Calculations on Sc5PtAu4 (P4/mmm) with PET-OMat-S (machine-learned potential) yield a minimum optical phonon frequency ω_min at the Γ point (imaginary modes negative) of 35.77 cm^-1.
Calculations on ZnAg2SiSe2Te2 (C2, No. 5) with PET-OMAD-S+D3(BJ) (machine-learned potential) yield a minimum optical phonon frequency ω_min at the Γ point (imaginary modes negative) of 32.90 cm^-1.
Calculations on Au2InO4 (I41/a) with MACE-MPA-0 (machine-learned potential) yield a minimum optical phonon frequency ω_min at the Γ point (imaginary modes negative) of 55.80 cm^-1.
With MACE-MPA-0 (machine-learned potential), we obtain for BiGd4SbS4 (P4/mmm, No. 123) a minimum optical phonon frequency ω_min at the Γ point (imaginary modes negative) of -38.61 cm^-1.
With SevenNet-0 (machine-learned potential), we obtain for CoRu7 (R-3m, No. 166) a minimum optical phonon frequency ω_min at the Γ point (imaginary modes negative) of -72.11 cm^-1.
Calculations on LiInGa4Se8 (P-42m) with PBEsol yield a minimum optical phonon frequency ω_min at the Γ point (imaginary modes negative) of 40.61 cm^-1.
With PET-OMat-S (machine-learned potential), we obtain for Ag3NiCa4 (Pmm2, No. 25) a minimum optical phonon frequency ω_min at the Γ point (imaginary modes negative) of 45.05 cm^-1.
Calculations on Y2ZrC3 (P-3m1) with MACE-MPA-0 (machine-learned potential) yield a minimum optical phonon frequency ω_min at the Γ point (imaginary modes negative) of 101.4 cm^-1.